crystal, space group, functional, depth of a free layer's highest filled level below the vacuum's [eV], step in the vacuum level across a free layer [eV], theoretical excess of a free layer's band gap over the crystal's [eV], net moment of a free layer [μB per nm²], exfoliation energy [meV/Å²]
Cu3Ga7Al4(NH3)4Se18, C2, rev-vdW-DF2, 2.23, 0.00, -0.13, 0, 24.8